Q: What does HSE12s give for Pd7ZnAs2Te2 (No. 139)?
A: The density of electronic states g(E) within roughly 0.4 eV on either side of the Fermi level is 0.308 states/eV per atom.

Task: estimate the MS-B86bl result for a neutral lanthanum vacancy (V_La) in LaYOs4 (No. 216) (48-site supercell).
Answer: density of electronic states g(E) within roughly 0.4 eV on either side of the Fermi level 1.129 states/eV per atom

Task: estimate the optPBE-vdW result for a cesium substitutional on barium (Cs_Ba) in BaCa3Ir (No. 166) (1 of 7 replaced).
Answer: density of electronic states g(E) within roughly 0.4 eV on either side of the Fermi level 0.782 states/eV per atom

Task: estimate the BLYP result for NbNi2Al (No. 194).
Answer: density of electronic states g(E) within roughly 0.4 eV on either side of the Fermi level 0.595 states/eV per atom

Task: estimate the r²SCAN result for a gallium substitutional on aluminum (Ga_Al) (site 2 of 3) in Ti4TaAl5 (No. 123) (1 of 20 replaced).
Answer: density of electronic states g(E) within roughly 0.4 eV on either side of the Fermi level 0.727 states/eV per atom

Q: What does r²SCAN give for LaPt2Al3 (No. 191)?
A: The density of electronic states g(E) within roughly 0.4 eV on either side of the Fermi level is 0.495 states/eV per atom.

Q: What does GGA-PBEsol give for Pt5Pd7 (Cm)?
A: The density of electronic states g(E) within roughly 0.4 eV on either side of the Fermi level is 1.602 states/eV per atom.

Task: estimate the r2SCAN+rVV10 result for a neutral germanium antisite on the nickel site (Ge_Ni) (site 2 of 4) in Ti5Ni5Ge6 (No. 6) (32-site supercell).
Answer: density of electronic states g(E) within roughly 0.4 eV on either side of the Fermi level 0.563 states/eV per atom